First-principles data

1. Si(111) with a full monolayer of OH groups in on-top sites, band of the O-H stretch of OH bonded to Si (9 modes per cell), supercell cross-section 1.2 nm²: DFT (PBEsol) (remark: not checked against measurements; an idealized termination; rough, from few k-points) IR band intensity per simulation cell (sum over both field directions parallel to the surface) 560 km/mol
2. α-cristobalite SiO2(101) with 4.9 single silanols per nm², band of the antisymmetric C-H stretch of CH3 bonded to Si (4 modes per cell) at the reacting site after the step O-H* + SiMe3Cl → O-SiMe2Cl* + CH4, 1.6 nm² cell: DFT (PBEsol) (remark: not checked against measurements; the product may have lower forms; rough, from few k-points) IR band intensity per simulation cell (sum over both field directions parallel to the surface) 10 km/mol